1. half-Heusler YPtSb: r2SCAN+rVV10 B0 112 GPa
2. Nb4O9(O2) (space group P1, #1): r²SCAN B0 137 GPa